r2SCAN predicts that Lu2Fe3Co4B3 in P6/mmm has a formation energy from the elements of -0.33 eV/atom. r2SCAN predicts that Cr5Ge in P4/mmm has a formation energy from the elements of 0.08 eV/atom. r2SCAN+rVV10 gives Sc2Zr4O8Se2S in P3m1 a net magnetization of 0.00 μB/atom. HSE06 gives AuGeP in Cc a calculated band gap E_g of 0.85 eV. r2SCAN+rVV10 gives MnCuZnP2 in C2/m a crystal density of 5.18 g/cm³, an energy above the lowest-energy combination of other phases of 93 meV per atom, an energy of cohesion of 3.54 eV/atom and a D(E_F) of 0.26 per eV per atom. r2SCAN+U predicts that Y2NiSiO6 in Pna21 has a cell volume per atom of 12.2 A^3/atom. r2SCAN gives PbFe4TeO9 in Pmc21 a net magnetization of 0.00 μB/atom. r2SCAN+rVV10 gives Cu2CrNb2S6 in P-3m1 (remark: the magnetic order is undecided) a highest magnetic moment on any atom of 2.94 Bohr magnetons, a μ_0M_s of 0.19 T, a magnitude of the spin polarisation of the Fermi-level density of states of 26 % and a ferromagnetic stabilization energy relative to the lowest competing magnetic order of 0.0 meV per magnetic atom. r2SCAN predicts that Sr4Ni2O7 in C2/m has a formation energy from the elements of -2.33 eV/atom. r2SCAN gives BaMnSc2S5 in Pnma a crystal density of 3.65 g/cm³, an energy above the lowest-energy combination of other phases of 53 meV per atom and an energy of cohesion of 5.12 eV/atom. r2SCAN gives Ti3Nb2Sb in Ama2 a crystal density of 6.93 g/cm³, an energy above the lowest-energy combination of other phases of 21 meV per atom, an energy of cohesion of 5.18 eV/atom and a D(E_F) of 1.02 per eV per atom. r2SCAN gives ScTiPt2 in Cm a cell volume per atom of 17.2 A^3/atom. r2SCAN+rVV10 predicts that Zr2OSe3 in P21/m has a crystal density of 5.57 g/cm³, an energy above the lowest-energy combination of other phases of 25 meV per atom and an energy of cohesion of 5.92 eV/atom. r2SCAN predicts that La8Fe4Ti4GeAsP2N12(1 1 2) in Pmm2 has a specific surface energy of 1.20 J/m². r2SCAN predicts that Ba2CeZrO6 in R-3 has a crystal density of 6.25 g/cm³, an energy above the lowest-energy combination of other phases of 13 meV per atom and an energy of cohesion of 6.58 eV/atom. r2SCAN+rVV10 predicts that the (010) surface of Cd5InSb2As3 in Cc has a VBM depth below vacuum of 5.09 eV. r2SCAN gives the (0001) surface of LuScVFe3 in R3m a specific surface energy of 2.10 J/m². r2SCAN gives Mn2FeAl8 in Cmcm a highest magnetic moment on any atom of 2.27 Bohr magnetons, a μ_0M_s of 0.17 T and a magnitude of the spin polarisation of the Fermi-level density of states of 46 %. r2SCAN predicts that TaCoAs2(10-13) in P63/mmc (spin polarisation off) has a WF of 4.67 eV. r2SCAN gives Mn19Pb4As10 in P-3m1 a highest magnetic moment on any atom of 4.30 Bohr magnetons, a μ_0M_s of 0.00 T, a magnitude of the spin polarisation of the Fermi-level density of states of 0.00 % and a ferromagnetic stabilization energy relative to the lowest competing magnetic order of -182 meV per magnetic atom. r2SCAN predicts that Mn8Ge(1 0 0) in I4/mmm has a specific surface energy of 1.66 J/m². r2SCAN predicts that Co2MnSi in P4/mmm has a rigidity modulus of 126 GPa and a modulus of elasticity in tension of 320 GPa. r2SCAN predicts that Hf4Zr3GeO16(1 0 0) in I-4m2 has a specific surface energy of 1.53 J/m². Measurements on LiBr (Fm-3m) find a cohesive energy of 3.25 eV per atom (from formation heats). Measurements on LiBr (NaCl structure, Fm-3m) find a density of 3.464 g/cm³. r2SCAN+rVV10 gives wurtzite LiBr a crystal density of 2.94 g/cm³, an energy above the lowest-energy combination of other phases of 13 meV per atom and an energy of cohesion of 3.27 eV/atom. r2SCAN+rVV10 gives PtMoO5 in P-1 a cell volume per atom of 11.1 A^3/atom. r2SCAN predicts that MgGa2O2 in C2/m has a cell volume per atom of 15.9 A^3/atom. r2SCAN gives TiNbNi2 in Pm a cell volume per atom of 13.6 A^3/atom. r2SCAN predicts that Th2ZrNbSb2 in Immm has a bulk modulus B_0 of 107 GPa. r2SCAN+rVV10 gives Mn7As3 in P63mc a formation energy from the elements of -0.24 eV/atom. r2SCAN predicts that AgF2 in I212121 has a net magnetization of 0.00 μB/atom. r2SCAN+U predicts that Cu2Ni2O5 in C2/m has a net magnetization of 0.00 μB/atom. the RPA on the bulk modulus (on r2SCAN's orbitals) gives Ni4AgZn4Al in P4/m a RPA bulk modulus of 134 GPa.